Calculated properties

| Compound | Space group | Functional | Calculated E_gap [eV] |
|---|---|---|---|
| Tl3AuO6 | P-1 | DFT-HSE06 | 0.51 |
| ZrCoGe | P-62m | DFT-r2SCAN | 0.00 |
| Np5PS4 | I4/m | DFT-r2SCAN | 0.00 |
| Sr6Bi3Sb | P21/c | DFT-HSE06 | 0.88 |
| BaGaB4O8(OH)·H2O | P-1 | DFT-HSE06 | 6.84 |
| C36H36Fe2O2S2Sn | P1 | r²SCAN+rVV10 | 2.91 |
| MnPF | P-1 | DFT-HSE06 | 0.52 |
| Na2AgRhBr6 | R3 | DFT-HSE06 | 2.32 |
| Ba(ClO4)2·3H2O | P6_3/m | DFT-HSE06 | 7.71 |
| LiMnV(PO4)3 | P-1 | r²SCAN+U | 1.17 |
| CaIn4 | C2/m | DFT-r2SCAN | 0.00 |
| Rh3Al | P6_3/mmc | DFT-HSE06 | 0.00 |